DFT results

Compound  Space group  System  Functional  Remark  Result
Ni3Al  Pm-3m  L12 structure, in shear on (111) along [1-10], other stresses relaxed  RPBE  the same calculation in PBEsol missed its lab check  ideal shear strength τ_max (first peak of true stress vs. strain) 4.80 GPa
SiC  F-43m, no. 216  (110)[1-10] shear loading, all other σij = 0  RPBE  the same calculation in r2SCAN missed its lab check; another distortion may set in much earlier  ideal shear strength τ_max (first peak of true stress vs. strain) 37.4 GPa
CuI  F-43m  in shear on (111) along [1-10], other stresses relaxed  r2SCAN meta-GGA  this method missed its lab check; another distortion may set in much earlier  ideal shear strength τ_max (first peak of true stress vs. strain) 2.68 GPa; ratio of ideal shear strength to shear modulus 0.233
ZrO2  Pca21  polar orthorhombic structure, axes b < c < a, in shear on (110) along [001], other stresses relaxed  HSE06 on r2SCAN geometries  the same calculation in r2SCAN missed its lab check; the functionals may not fail in the same way  theoretical strength in shear τth (estimated at the strain of the r²SCAN stress peak) 5.40 GPa
InAs  F-43m  in shear on (001) along [100], other stresses relaxed  r2SCAN meta-GGA  this method missed its lab check; the crystal gives way abruptly  ideal shear strength τ_max (first peak of true stress vs. strain) 8.93 GPa
TiAl3  I4/mmm  D022 structure, in shear on (010) along [100], other stresses relaxed  r2SCAN meta-GGA  this method missed its lab check  ideal shear strength τ_max (first peak of true stress vs. strain) 21.7 GPa; ratio of ideal shear strength to shear modulus 0.155
Ge  Fd-3m, no. 227  ordered alloy formed by replacing 1 out of every 16 Ge atoms with Al, cell formula Ge15Al, SG F-43m, charge 0, shear plane (111), shear direction [11-2], other σij = 0  r2SCAN meta-GGA  not checked against measurements; earlier instabilities weren't tested  ideal shear strength τ_max (first peak of true stress vs. strain) 6.09 GPa; shear strain (engineering) at peak stress 28 %; relative change in ideal shear strength τ_max vs. the pure host -1.5 %